Computed values

| crystal | symmetry | system | functional | result | experiment |
|---|---|---|---|---|---|
| bromellite (BeO) | - | -2.4% uniaxial strain along [1-100] | HSE06+BSE | binding energy E_b of the lowest-energy direct exciton 0.659 eV; spectral position of the lowest-energy bright exciton 9.035 eV; refractive index n at 589 nm with electron-hole interaction 1.790 | unstrained BeO (hexagonal, P63mc): refractive index = 1.72 (at 589 nm); unstrained BeO (wurtzite, P63mc): exciton binding energy = 175 meV |
| HfFePtSi₂ | I4̄m2 | on the lattice of HfFeNiSi2 | hybrid DFT (HSE06) | density of states N(E) averaged over approximately E_F ± 0.2 eV 0.263 states/eV per atom | - |
| Cu₅Zn₂Al | I4/mmm | - | DFT (r2SCAN) | volume 12.3 A^3/atom | - |
| PbZrO3 | Amm2 | +1.5% uniaxial strain along [001], other dimensions held | AK13 | computed energy gap 3.96 eV | - |